First-principles data

r2SCAN+rVV10 run on hexagonal NbSe2 (0001) on a SiO2 (001) [P4_12_12] substrate finished: shortest distance across = 1.79 Å, interface dipole = -1.60 eV
r2SCAN+rVV10 run on rhombohedral Zr3O (0001) on an orthorhombic ScAlO3 (110) substrate finished: shortest distance across = 2.03 Å, interface dipole = 0.36 eV
r2SCAN+rVV10 run on orthorhombic TiSi (001) on an orthorhombic MoO3 (100) substrate finished: shortest distance across = 1.85 Å, interface dipole = -2.64 eV
r2SCAN+rVV10 run on rhombohedral NiS (02-21) on a cubic K2SnCl6 (110) substrate finished: shortest distance across = 2.36 Å, interface dipole = 0.52 eV
r2SCAN+rVV10 run on γ′-Cu3Al (001) on a tetragonal TeO2 (101) substrate finished: shortest distance across = 1.75 Å, interface dipole = 0.26 eV
r2SCAN+rVV10 run on chalcopyrite MgGeAs2 (101) on a chalcopyrite MgGeP2 (101) substrate, coincidence cell 2 finished: shortest distance across = 2.47 Å
r2SCAN+rVV10 run on fcc Pt (111) on a hexagonal MgTe (11-20) substrate finished: shortest distance across = 2.54 Å, interface dipole = 1.37 eV
r2SCAN+rVV10 run on orthorhombic ScSi (111) on a trigonal ZrS2 (0001) substrate finished: shortest distance across = 2.43 Å, interface dipole = -1.26 eV
r2SCAN+rVV10 run on Pm-3m LiTl(100) on P21/c HfO2(10-1) finished: shortest distance across = 1.79 Å, interface dipole = 0.12 eV
r2SCAN+rVV10 run on Pnma Ni2Si(001) on P42/mnm FeGa3(101) finished: shortest distance across = 2.26 Å, interface dipole = -0.03 eV
r2SCAN+rVV10 run on hexagonal La (0001) on a tetragonal HgCdTe2 (112) [zincblende (110)] substrate finished: shortest distance across = 3.04 Å, interface dipole = -0.86 eV
r2SCAN+rVV10 run on rhombohedral Ni3C (01-12) on a chalcopyrite-type CuPN2 (100) substrate finished: shortest distance across = 1.90 Å